PBEsol run on LaCoC (lanthanum cobalt carbide) (P4₂/mmc), neutral interstitial hydrogen, 24 atoms per supercell finished: density of states within about 0.4 eV of the Fermi energy = 0.662 states/eV per atom
r2SCAN run on ThSi2-type YSi₂ (I4₁/amd), zirconium substitutional on yttrium, 1 out of 10 finished: density of states within about 0.4 eV of the Fermi energy = 0.406 states/eV per atom
PBEsol run on Ag-Cu-Al compound Ag₂CuAl (P2/m), neutral copper monovacancy, 32 atoms per supercell finished: density of states within about 0.4 eV of the Fermi energy = 0.289 states/eV per atom
LDA run on La₂CoPdC (lanthanum cobalt palladium carbide) (P4/mmm), silver substitutional on palladium, 1 out of 6 finished: density of states within about 0.4 eV of the Fermi energy = 0.582 states/eV per atom
rev-vdW-DF2 run on Sc-Ta compound Sc₈Ta (I4/mmm), neutral interstitial scandium, 27 atoms per supercell finished: density of states within about 0.4 eV of the Fermi energy = 1.457 states/eV per atom
HSE06 run on SrRuZnP (strontium ruthenium zinc phosphide) (P4/nmm), neutral zinc monovacancy, 32 atoms per supercell finished: density of states within about 0.4 eV of the Fermi energy = 0.359 states/eV per atom
PBEsol run on SnZr₄C₂Sb (P-6m2), neutral zirconium monovacancy (site 2 of 2), 32 atoms per supercell finished: density of states within about 0.4 eV of the Fermi energy = 0.417 states/eV per atom
LDA run on Zr₄Co₇Ge₆ (zirconium cobalt germanide) (Im-3m) finished: density of states within about 0.4 eV of the Fermi energy = 0.541 states/eV per atom
N12 run on Mg-Sc-Zr compound Mg₃Sc₁₂Zr (P4/mmm), cadmium substitutional on scandium (site 2 of 5), 1 out of 24 finished: density of states within about 0.4 eV of the Fermi energy = 1.704 states/eV per atom
r2SCAN run on Mn5FeGeGa (Amm2) finished: density of states within about 0.4 eV of the Fermi energy = 0.824 states/eV per atom, spin polarization near the Fermi level = -1.65 %, maximum local spin moment = 2.436 μ_B
PBEsol run on Ba-Ag compound Ba₅Ag₃ (P6₃/mcm), lanthanum substitutional on barium (14-fold site), 1 out of 20 finished: density of states within about 0.4 eV of the Fermi energy = 1.009 states/eV per atom
HSEsol run on Ba₈AuN₂ (barium gold nitride) (C2/m) finished: density of states within about 0.4 eV of the Fermi energy = 0.706 states/eV per atom, shear modulus (VRH average) = 2.75 GPa, isotropic Young's modulus in the Voigt–Reuss–Hill (VRH) scheme = 7.43 GPa, isotropic Poisson ratio (VRH) = 0.348
PBEsol run on MoFeRhNi (I-4m2) finished: density of states within about 0.4 eV of the Fermi energy = 0.850 states/eV per atom, spin polarization near the Fermi level = -18.29 %, maximum local spin moment = 2.210 μ_B
LDA run on delta-Ni₂Al₃, cobalt substitutional on nickel, 1 out of 18 finished: density of states within about 0.4 eV of the Fermi energy = 0.296 states/eV per atom
BLYP run on Ir2Rh9Pt (P4/mmm) finished: density of states within about 0.4 eV of the Fermi energy = 1.341 states/eV per atom
PBEsol run on Ba₅La₃S₈ (barium lanthanum sulfide) (R-3m) finished: density of states within about 0.4 eV of the Fermi energy = 0.337 states/eV per atom
TM run on Ti-Ag-Au-Ga compound Ti₂Ag₃AuGa₂ (P4mm) finished: density of states within about 0.4 eV of the Fermi energy = 0.618 states/eV per atom, spin polarization near the Fermi level = 4.24 %, maximum local spin moment = 0.720 μ_B
MS1 run on D019 InNi₃, palladium substitutional on nickel, 1 out of 18 finished: density of states within about 0.4 eV of the Fermi energy = 0.623 states/eV per atom, spin polarization near the Fermi level = -36.76 %, maximum local spin moment = 0.549 μ_B
PBEsol run on Zr-Pd-Al compound Zr₂Pd₉Al (P4/mmm), tantalum substitutional on zirconium, 1 out of 4 finished: density of states within about 0.4 eV of the Fermi energy = 0.177 states/eV per atom
HSE06 run on NbTaCAs (P6₃mc), tungsten substitutional on tantalum, 1 out of 8 finished: density of states within about 0.4 eV of the Fermi energy = 0.282 states/eV per atom
vdW-DF3-opt2 run on AlTi₂C MAX phase finished: density of states within about 0.4 eV of the Fermi energy = 0.399 states/eV per atom
vdW-DF2 run on BaAg₆P₂ (barium silver phosphide) (P4/mmm), neutral phosphorus monovacancy, 36 atoms per supercell finished: density of states within about 0.4 eV of the Fermi energy = 0.249 states/eV per atom
HSE06 run on SnGe11 (P1), Al substituting for Ge (site 9 of 11), 1 in 33 finished: density of states within about 0.4 eV of the Fermi energy = 0.115 states/eV per atom
MS1 run on Ca₂Ru₂O₇ (calcium ruthenium oxide) (I4₁/amd), phosphorus substitutional on oxygen (next to 2 Ru), 1 out of 28 finished: density of states within about 0.4 eV of the Fermi energy = 0.586 states/eV per atom
PBEsol run on Nb3CrAl2C2 (P3m1), neutral Al vacancy (12-fold site), 32-atom cell finished: density of states within about 0.4 eV of the Fermi energy = 0.576 states/eV per atom
r2SCAN+SOC run on Pt5Zn (P4/mmm), Ga substituting for Pt (site 2 of 3), 1 in 20 finished: density of states within about 0.4 eV of the Fermi energy = 0.860 states/eV per atom
r2SCAN+D3(BJ) run on TaV3Te8 (P-6m2), neutral Te vacancy (site 2 of 4), 36-atom cell finished: density of states within about 0.4 eV of the Fermi energy = 0.418 states/eV per atom, spin polarization near the Fermi level = 46.50 %, M_tot per cell = 9.509 μ_B, maximum local spin moment = 1.421 μ_B
r2SCAN run on AlZr₄C₂Sb (P-6m2), neutral aluminum-on-antimony antisite defect, 32 atoms per supercell finished: density of states within about 0.4 eV of the Fermi energy = 0.355 states/eV per atom
PBEsol run on Sc-Ir-Cu-In compound Sc₄IrCu₂In (R-3m) finished: density of states within about 0.4 eV of the Fermi energy = 0.653 states/eV per atom
HSE06 run on MgCr6P4 (P-6m2), neutral Mg-on-Cr antisite (11-fold site), 33-atom cell (remark: doubtful: the cells may be in different spin or electronic states, so their differences needn't come from the stated change) finished: density of states within about 0.4 eV of the Fermi energy = 0.270 states/eV per atom, spin polarization near the Fermi level = -44.82 %, M_tot per cell = 23.98 μ_B, maximum local spin moment = 2.375 μ_B
mBEEF run on ZrTi4VN6 (P1) finished: density of states within about 0.4 eV of the Fermi energy = 0.431 states/eV per atom
r2SCAN run on Cu8Sb (I4/mmm), neutral B interstitial, 27-atom cell finished: density of states within about 0.4 eV of the Fermi energy = 0.297 states/eV per atom